Simulation summary

Compound; Symmetry; Functional; Formation energy per atom [eV per atom]
orthorhombic CaS₃; Aea2, no. 41; LDA; -1.19